DFT results

a-SiO₂ (4.1 OH/nm²), reaction O-H* + Hf(NMe2)4 → O-Hf(NMe2)3* + HNMe2 (Hf(NMe2)4 = tetrakis(dimethylamido)hafnium) at a full inhibitor layer of CF3COOH (bound by CF3COOH + OH* → C2O2F3* + H2O; 3.4 per nm²), less one molecule per cell,, 1.45 nm² periodic slab model
functional: r²SCAN+rVV10
remark: not checked against measurements; from a constrained structure, not a true saddle; one patch of a glass that a learned potential made; the slab has a lower form
ΔETS (vs. separated reactants): -0.41 eV
transition-state energy relative to the adsorbed state: 0.29 eV